Computed values

Q: What does strained cells' stresses (r2SCAN+rVV10) give for Zn8Bi3Sb13 in P1 (temperature: 600, bands: hse06, carriers: electrons, doping: 19)?
A: The longitudinal elastic constant supplied to AMSET is 75 GPa.

Task: estimate the AMSET without the carriers' screening of phonons (r2SCAN's bands fitted to HSE06's, with spin-orbit coupling) result for pyrite-type CdSe2.
Answer: Seebeck coefficient calculated with AMSET at 600 K and an electron concentration of 10¹⁹ cm⁻³ -459 uV/K, Fröhlich scattering rate for electrons in the pristine material at 600 K 192.6 per ps and ratio of POP to total scattering rate for electrons in the pristine crystal at T = 600 K 90 %

Q: What does r2SCANh give for Ca2(CN2)Cl2 in C2/m?
A: The theoretical energy band gap is 5.84 eV.

Q: What does r2SCAN give for the (11-20) facet of NiPtPb2 in P-3m1 (non-spin-polarized)?
A: The workfunction is 4.32 eV.

Q: What does r2SCAN+rVV10 give for CsNdS2 in P63/mmc (remark: 4f levels left out)?
A: The theoretical energy band gap is 2.48 eV.

Q: What does HSE06 give for Ca2Sn3O8 in C2/m?
A: The κL along the highest-κL direction (BTE, HSE06, 300 K) is 12.62 W/m·K.

Task: estimate the r2SCAN result for Pd5Au7 in Cmmm.
Answer: theoretical energy band gap 0.00 eV

Task: estimate the r2SCAN+U result for Mg4VO5 in R-3m.
Answer: theoretical lowest direct bandgap 2.54 eV